Calculated properties

Calculations on a bilayer of α-In2Se3 (fourfold side down) on α-In2Se3 (fourfold side up) in AcBbA BcCaB stacking (at -4% biaxial strain, sites lettered from the bottom, anions in capitals) with rev-vdW-DF2 (remark: not checked against measurements; a layer's own planes slip at some shifts, so it may keep its form only by symmetry; sensitive to the choice of valence shells) yield a vertical distance between the nearest atomic planes of adjacent layers of 3.099 Å.

With r²SCAN+rVV10, we obtain for an antiparallel bilayer of WS2 in AbA BaB stacking (stacking listed bottom to top, anions in uppercase) a vertical distance between the nearest atomic planes of adjacent layers of 3.137 Å, a rigid-layer shear (C) mode frequency of 17.1 cm^-1 and a rigid-layer LBM frequency of 30.2 cm^-1.

With optB86b-vdW, we obtain for 2L BN (parallel, Ab/Bc) (under -4% biaxial strain, stacking listed bottom to top, anions in uppercase) (remark: not checked against measurements; sensitive to the choice of valence shells) a vertical distance between the nearest atomic planes of adjacent layers of 3.260 Å.

With optB86b-vdW, we obtain for a bilayer of WSSe (Se-W-S from the bottom) on WSSe (S-W-Se from the bottom) in AbA BaB stacking (stacking listed bottom to top, anions in uppercase) (remark: not checked against measurements; sensitive to the choice of valence shells) a vertical distance between the nearest atomic planes of adjacent layers of 3.212 Å.

With r²SCAN+rVV10, we obtain for a bilayer of WSSe (Se-W-S from the bottom) on MoSSe (Se-Mo-S from the bottom) in AbA BcB stacking (stacking order: bottom → top, anions: uppercase, in-plane lattices: strained to match) (remark: not checked against measurements) a vertical distance between the nearest atomic planes of adjacent layers of 3.213 Å, a Δφ (electrostatic potential in vacuum, above minus below) of -1393.7 mV, a rigid-layer shear (C) mode frequency of 15.7 cm^-1, a rigid-layer LBM frequency of 29.3 cm^-1 and a transferred electron density Δn (bottom layer → top layer) of -1.98 ×10¹² cm⁻².

Calculations on an antiparallel PtSe$_2$ homobilayer with the stacking sequence AbC AcB (under -2% biaxial strain, stacking listed bottom to top, anions in uppercase) with r²SCAN+rVV10 (remark: not checked against measurements) yield a vertical distance between the nearest atomic planes of adjacent layers of 3.062 Å, a Δφ (electrostatic potential in vacuum, above minus below) of 72.8 mV, a rigid-layer shear (C) mode frequency of 15.5 cm^-1, a rigid-layer LBM frequency of 23.7 cm^-1, an avg. ESP at upper-layer atoms minus avg. ESP at lower-layer atoms of 64.4 mV and a transferred electron density Δn (bottom layer → top layer) of -2.36 ×10¹² cm⁻².

With rev-vdW-DF2, we obtain for a bilayer of H-MoSTe (Te-Mo-S from the bottom) on WSe2 in AbA BcB stacking (stacking order: bottom → top, anions: uppercase, in-plane lattices: strained to match) (remark: not checked against measurements; sensitive to the choice of valence shells) a vertical distance between the nearest atomic planes of adjacent layers of 3.411 Å.

Calculations on an antiparallel bilayer of HfS2 in AbC AcB stacking (at +4% biaxial strain, sites lettered from the bottom, anions in capitals) with optB86b-vdW (remark: not checked against measurements; sensitive to the choice of valence shells) yield a vertical distance between the nearest atomic planes of adjacent layers of 3.032 Å.

With optB86b-vdW, we obtain for WSSe on WSe$_2$ (bilayer, AbA BcB, Se-W-S bottom to top) (stacking order: bottom → top, anions: uppercase, in-plane lattices: strained to match) (remark: not checked against measurements; sensitive to the choice of valence shells) a vertical distance between the nearest atomic planes of adjacent layers of 3.229 Å.

With r²SCAN+rVV10, we obtain for a parallel bilayer of SnS2 in AbC AbC stacking (sites lettered from the bottom, anions in capitals) a vertical distance between the nearest atomic planes of adjacent layers of 3.055 Å, a rigid-layer shear (C) mode frequency of 19.2 cm^-1 and a rigid-layer LBM frequency of 31.5 cm^-1.